Calculated properties

cubic strontium magnesium tantalum oxide Sr2MgTaO6 in Fm-3m was studied in r2SCAN meta-GGA, where its E_f equals -3.01 eV per atom.

tetragonal scandium cobalt antimonide ScCo4Sb2 in P42/mnm was studied in r2SCAN meta-GGA, where its saturation magnetisation μ_0M_s equals 0.66 T and its DOS spin polarization at E_F equals -48 %.